DFT results

| Compound | Case | Theory | Remark | Result |
|---|---|---|---|---|
| bare, unpassivated (110) RuAl | C atom (bonded to 3 H and Al; one of 2 alike) of intact adsorbed AlHMe2, adsorption density 1.00 nm⁻² | r²SCAN ΔSCF on r²SCAN+rVV10 geometries | its lab check passed, but had no case like this; partly dissociated, with a bond stretched by over 18%; at best metastable, as a reacted form is lower | C 1s XPS peak position on a Fermi-referenced binding-energy scale calibrated with one measured line 282.56 eV |
| amorphous SiO2 with 4.1 OH per nm² | C atom (in C3H7ClSi; bonded to 2 H and 2 C) of the adsorbed product of the step O-H* + O-Si(nPr)Cl2* → (O)2Si(nPr)Cl* + HCl (earlier: Si(nPr)Cl3 binds at O-H and loses Cl as HCl), coverage 0.69 per nm² | HSE06 ΔSCF on r²SCAN+rVV10 geometries | its lab check passed, but had no case like this; one small patch, and a learned potential made the glass; the surface is metastable, as it has a lower form; the product may have lower forms | E$_B$(C 1s) (adsorbate-free surface E$_{vac}$ = 0, calibrated to one experimental line) 290.53 eV |
| adsorbate-free Mo(110) | C atom (in C10H14CuO4; bonded to H and 2 C, and to Mo of the surface) of the adsorbed product of the step Cu(acac)2 → Cu(acac)* + acac*, adsorption density 0.89 nm⁻² | PBEsol ΔSCF on r²SCAN+rVV10 geometries | its lab check passed, but had no case like this; the product may have lower forms | C 1s XPS peak position on a Fermi-referenced binding-energy scale calibrated with one measured line 284.28 eV |
| adsorbate-free W(110) | C atom (in C8H24N4Ta; bonded to 3 H and N; C-N 1.47 Å; one of 6 alike) of reacted Ta(NMe2)5 (split into C8H24N4Ta (on W) and C2H6N (on W)), adsorption density 0.88 nm⁻² | PBEsol ΔSCF on r²SCAN+rVV10 geometries | its lab check passed, but had no case like this; other products may be lower | C 1s XPS peak position on a Fermi-referenced binding-energy scale calibrated with one measured line 285.27 eV |
| clean NiSi(010) slab (Miller indices referred to the Pnma cell with b shortest) | C atom (bonded to 3 H and Si; one of 3 alike) of intact adsorbed SiMe3Cl, adsorption density 0.89 nm⁻² | r²SCAN ΔSCF on r²SCAN+rVV10 geometries | its lab check passed, but had no case like this; the thin slab distorts; the surface is metastable, as it has a lower form; at best metastable, as a reacted form is lower; the hole is probably overscreened in this small cell | C 1s XPS peak position on a Fermi-referenced binding-energy scale calibrated with one measured line 284.55 eV |
| gaseous propene | C atom (bonded to 3 H and C), free molecule | RPBE ΔSCF on r²SCAN+rVV10 geometries | - | E$_B$(C 1s) (E$_{vac}$ = 0, calibrated to one experimental line) 290.84 eV; C 1s core-level shift with respect to C bound to 4 H atoms in gaseous CH$_4$ 0.00 eV |
| bare NiAl(110) | C atom (bonded to H, 2 C and Hf; one of 5 alike) of intact adsorbed HfCp(NMe2)3, coverage 1.08 per nm² | r²SCAN ΔSCF on r²SCAN+rVV10 geometries | its lab check passed, but had no case like this; the hole is probably overscreened in this small cell; a charge-transfer final state, so the main line may lie higher | C 1s XPS peak position on a Fermi-referenced binding-energy scale calibrated with one measured line 285.44 eV |
| a-Al$_2$O$_3$ with OH coverage of 7.2 nm⁻² | C atom (bonded to 3 H and C) of intact adsorbed EtSH, adsorption density 0.90 nm⁻² | HSE06 ΔSCF on r²SCAN+rVV10 geometries | its lab check passed, but had no case like this; one small patch, and a learned potential made the glass; the surface is metastable, as it has a lower form | E$_B$(C 1s) (adsorbate-free surface E$_{vac}$ = 0, calibrated to one experimental line) 290.28 eV |
| (0001)-oriented wurtzite-phase ZnO, surface-hydroxylated to 5.6 bridging OH groups/nm² | C atom (bonded to H and 2 C; one of 5 alike) of intact adsorbed aniline, adsorption density 0.92 nm⁻² | r²SCAN ΔSCF on r²SCAN+rVV10 geometries | the slab has an unscreened polarization field; the slab's own field lowers the top's lines by roughly 0.2 eV against the substrate's; a bond of the surface opens | E$_B$(C 1s) (adsorbate-free surface E$_{vac}$ = 0, calibrated to one experimental line) 288.44 eV |
| Ru(0001) surface with a 1/4 ML p(2×2) oxygen adlayer in hcp hollow sites | C atom (in CF; bonded to F, and to 3 Ru of the surface) of reacted CF2 (split into CF (on Ru) and F (on Ru)), adsorption density 0.99 nm⁻² | PBEsol ΔSCF on r²SCAN+rVV10 geometries | its lab check passed, but had no case like this; other products may be lower | C 1s XPS peak position on a Fermi-referenced binding-energy scale calibrated with one measured line 285.22 eV |
| adsorbate-free Si(100) with buckled Si-Si dimers in a p(2×2) arrangement | C atom (in C9H17HfN2; bonded to 3 H and N; one of 4 alike) of the adsorbed product of the step HfCp(NMe2)3 → Hf(C5H5)(NMe2)2* + NMe2*, adsorption density 0.85 nm⁻² | r²SCAN ΔSCF on r²SCAN+rVV10 geometries | its lab check passed, but had no case like this; the product may have lower forms | E$_B$(C 1s) (adsorbate-free surface E$_{vac}$ = 0, calibrated to one experimental line) 290.75 eV |
| hydroxylated monoclinic HfO$_2$($\bar{1}$11) surface (2.3 terminal OH/nm², 2.3 bridging OH/nm²) | C atom (in C2F3O2; bonded to 2 O and C) of the adsorbed product of the step OH* + CF3COOH → O2CCF3* + H2O, adsorption density 0.76 nm⁻² | r²SCAN ΔSCF on r²SCAN+rVV10 geometries | its lab check passed, but had no case like this; the product may have lower forms; less sure, as electrons probably drifted into a level that the hole pulls down | E$_B$(C 1s) (adsorbate-free surface E$_{vac}$ = 0, calibrated to one experimental line) 294.23 eV |
| ZrO$_2$($\bar{1}$11) (monoclinic, clean surface) | C atom (in C5HF6O2; bonded to O and 2 C; one of 2 alike) of reacted hexafluoroacetylacetone (enol) (split into C5HF6O2 (on Zr) and H (on O)), adsorption density 0.75 nm⁻² | HSE06 ΔSCF on r²SCAN+rVV10 geometries | its lab check passed, but had no case like this; other products may be lower; less sure, as electrons probably drifted into a level that the hole pulls down | E$_B$(C 1s) (adsorbate-free surface E$_{vac}$ = 0, calibrated to one experimental line) 293.27 eV |
| gaseous tetrakis(dimethylamino)germane (Ge(NMe2)4) | C atom (bonded to 3 H and N; one of 8 alike), free molecule | PBEsol ΔSCF on r²SCAN+rVV10 geometries | - | E$_B$(C 1s) (E$_{vac}$ = 0, calibrated to one experimental line) 290.96 eV; C 1s core-level shift with respect to C bound to 4 H atoms in gaseous CH$_4$ 0.12 eV |
| adsorbate-free Cu(111) | C atom (bonded to 3 H and O) of intact adsorbed SiMe3(OMe), adsorption density 1.14 nm⁻² | RPBE ΔSCF on r²SCAN+rVV10 geometries | its lab check passed, but had no case like this | C 1s XPS peak position on a Fermi-referenced binding-energy scale calibrated with one measured line 286.14 eV |
| bare Ge(100), with buckled dimers (p(2×2)) | C atom (in C2H6Al; bonded to 3 H and Al; one of 2 alike) of reacted AlMe3 (split into C2H6Al (on Ge) and CH3 (on Ge)), coverage 0.78 per nm² | r²SCAN ΔSCF on r²SCAN+rVV10 geometries | its lab check passed, but had no case like this; other products may be lower | E$_B$(C 1s) (adsorbate-free surface E$_{vac}$ = 0, calibrated to one experimental line) 288.44 eV |
| gaseous 1-ethylcyclopentadiene (EtCpH) | C atom (bonded to H and 2 C; C-C 1.35 to 1.50 Å), free molecule | PBEsol ΔSCF on r²SCAN+rVV10 geometries | - | E$_B$(C 1s) (E$_{vac}$ = 0, calibrated to one experimental line) 289.80 eV; C 1s core-level shift with respect to C bound to 4 H atoms in gaseous CH$_4$ -1.04 eV |
| gaseous tris(dimethylamido)(isopropyl)tin (Sn(iPr)(NMe2)3) | C atom (bonded to 3 H and C; one of 2 alike), free molecule | r²SCAN ΔSCF on r²SCAN+rVV10 geometries | - | E$_B$(C 1s) (E$_{vac}$ = 0, calibrated to one experimental line) 290.43 eV; C 1s core-level shift with respect to C bound to 4 H atoms in gaseous CH$_4$ -0.41 eV; initial-state term of ΔE$_B$(C 1s) relative to C attached to 4 H in CH$_4$ gas 0.52 eV; C 1s core-level shift minus its initial-state part, relative to C bonded to 4 H in gas-phase CH$_4$ -0.93 eV |
| Ir(111)-(2×2) with 0.25 ML of O in fcc sites | C atom (bonded to H, 2 C and Ir; one of 7 alike) of intact adsorbed (1,3-cyclohexadiene)(methylcyclopentadienyl)iridium, adsorption density 0.98 nm⁻² | r²SCAN ΔSCF on r²SCAN+rVV10 geometries | its lab check passed, but had no case like this | C 1s XPS peak position on a Fermi-referenced binding-energy scale calibrated with one measured line 284.69 eV |
| dimerized (100) surface of Si$_{0.5}$Ge$_{0.5}$ with (2×1) periodicity and one hydrogen atom adsorbed on each dimer atom | C atom (in C5H11O2; bonded to 3 H and C; one of 3 alike) of reacted tBuCOOH (turned into C5H11O2 (with H from the slab, on Si)), adsorption density 0.82 nm⁻² | HSE06 ΔSCF on r²SCAN+rVV10 geometries | one random arrangement of the alloy; other products may be lower | E$_B$(C 1s) (adsorbate-free surface E$_{vac}$ = 0, calibrated to one experimental line) 289.72 eV |
| (0001) surface of β-Si$_3$N$_4$ with NH$_2$ and NH coverages of 6.0 and 6.0 nm⁻² | C atom (in C4H10AlO; bonded to H, O and 2 C) of the adsorbed product of the step N-H* + AlMe2(OiPr) → N-AlMe(OiPr)* + CH4, adsorption density 0.67 nm⁻² | r²SCAN ΔSCF on r²SCAN+rVV10 geometries | its lab check passed, but had no case like this; the product may have lower forms | E$_B$(C 1s) (adsorbate-free surface E$_{vac}$ = 0, calibrated to one experimental line) 290.22 eV |
| gaseous ethanol (EtOH) | C atom (bonded to 2 H, O and C), free molecule | r²SCAN ΔSCF on r²SCAN+rVV10 geometries | - | E$_B$(C 1s) (E$_{vac}$ = 0, calibrated to one experimental line) 292.34 eV; C 1s core-level shift with respect to C bound to 4 H atoms in gaseous CH$_4$ 1.50 eV; initial-state term of ΔE$_B$(C 1s) relative to C attached to 4 H in CH$_4$ gas 1.84 eV; C 1s core-level shift minus its initial-state part, relative to C bonded to 4 H in gas-phase CH$_4$ -0.34 eV |
| gaseous acetylacetone (enol) (Hacac) | C atom (bonded to O and 2 C; C-O 1.25 Å, C-C 1.43 to 1.50 Å), isolated molecule | r²SCAN ΔSCF on r²SCAN+rVV10 geometries | - | E$_B$(C 1s) (E$_{vac}$ = 0, calibrated to one experimental line) 292.87 eV; C 1s core-level shift with respect to C bound to 4 H atoms in gaseous CH$_4$ 2.02 eV; initial-state term of ΔE$_B$(C 1s) relative to C attached to 4 H in CH$_4$ gas 3.05 eV; C 1s core-level shift minus its initial-state part, relative to C bonded to 4 H in gas-phase CH$_4$ -1.03 eV |
| gaseous tetrakis(tert-butoxo)tin (Sn(OtBu)4) | C atom (bonded to 3 H and C; one of 12 alike), free molecule | PBEsol ΔSCF on r²SCAN+rVV10 geometries | - | E$_B$(C 1s) (E$_{vac}$ = 0, calibrated to one experimental line) 290.09 eV; C 1s core-level shift with respect to C bound to 4 H atoms in gaseous CH$_4$ -0.75 eV |